Computed values

We ran r2SCAN+rVV10 on MgBe₂Te₃ (magnesium beryllium telluride) (space group Cc) and found that its bulk modulus B is 52 GPa.

When Ag₂Hg₂CdTe₄ (silver mercury cadmium telluride) (space group I-42m) is calculated with r2SCAN+rVV10, the bulk modulus B is 29 GPa.

When AlGeO2N (space group Cc) is calculated with r2SCAN, the bulk modulus B is 207 GPa.

When TlSiTe₃ (space group R-3) is calculated with r2SCAN, the bulk modulus B is 19 GPa.

When TiNiSi-type MnCoGe is calculated with r2SCAN, the bulk modulus B is 152 GPa.

We ran r2SCAN on intermetallic Zn₃Al (space group R-3m) and found that its bulk modulus B is 88 GPa.

When indium(II) oxide (InO) (space group I4/mmm) is calculated with r2SCAN, the bulk modulus B is 96 GPa.

When MoAs₂Te₂ (space group P3m1) is calculated with r2SCAN+rVV10, the bulk modulus B is 33 GPa.